Simulation summary

- [Ta(NH2O)(OH)4(H2O)](aq), distorted pentagonal bipyramidal, singlet, ligand bound by 1 O on N and 1 amine N; ligand, in any protonation state: hydroxylamine: ωB97M-V/SMD//B3LYP-D4 with no outer waters IAO partial charge of Ta 1.91 e, q_IAO(NH2O ligand) -0.27 e, IAO group charge averaged over the hydroxide ligands -0.45 e, intrinsic atomic orbital (IAO) charge of the aqua ligand 0.17 e, most positive H atomic charge (IAO) 0.436 e
- aqueous [TaO(NH3)(OH)3(H2O)], distorted octahedral, singlet: ωB97M-V/SMD//B3LYP-D4 with no outer waters IAO partial charge of Ta 1.88 e, intrinsic atomic orbital charge on the ammonia ligand 0.23 e, intrinsic atomic orbital (IAO) charge of the aqua ligand 0.13 e, IAO group charge averaged over the hydroxide ligands -0.48 e, IAO-derived charge on the oxo (=O) ligand -0.81 e, most positive H atomic charge (IAO) 0.432 e
- [TaF6]⁻ in aqueous solution, octahedral, singlet: ωB97M-V/SMD//B3LYP-D4 with no outer waters IAO partial charge of Ta 2.26 e, average F ligand charge (IAO) -0.54 e